Computed values

crystal & space group & system & theory & result & experimental value \\
\hline
Nb3In & Pm-3n & V substituting for In, 1 in 8 & DFT-HSE06 & mean density of states in a window of roughly ±0.4 eV centred on E$_F$ 0.910 states/eV per atom & - \\
tetragonal AgPt$_{12}$Mg$_3$ & No. 123 & V$_{\mathrm{Pt}}^{0}$ center (site 1 of 5), supercell size: 32 atoms & optB88-vdW & mean density of states in a window of roughly ±0.4 eV centred on E$_F$ 0.777 states/eV per atom & - \\
corundum-type Ga$_2$O$_3$ & - & Zn$_{\mathrm{Ga}}$ center, substituted fraction x = 1/16 & DFT (LDA) & computed largest E$_g$ near the Fermi energy 2.507 eV; computed E$_{gap}$ (HOMO-LUMO) 0.000 eV & undoped Ga2O3 (α, corundum, R-3c): band gap 5.1 eV \\
Cs2AgCuO4 & Amm2 & (010) surface, 7.8 Å film & HISS & IP 5.47 eV & - \\
Zr5Ge3O & P63/mcm & neutral O vacancy, 36-atom cell & DFT (LDA) & mean density of states in a window of roughly ±0.4 eV centred on E$_F$ 0.465 states/eV per atom & - \\
Cu14ZnGe & Amm2 & neutral Cu vacancy (site 2 of 7), 48-atom cell & DFT-r2SCAN & mean density of states in a window of roughly ±0.4 eV centred on E$_F$ 0.301 states/eV per atom & - \\
tetragonal MoCs$_2$Cl$_4$Br$_2$ & No. 139 & Ba$_{\mathrm{Cs}}$ center, substituted fraction x = 1/8 & r²SCAN+D3(BJ)-ATM & total spin moment per cell 9 μB; maximum local spin moment 1.700 μB & - \\
Mg2AuSn & P4/mmm & - & DFT-r2SCAN & length of lattice vector a 3.254 Å; c 7.795 Å & - \\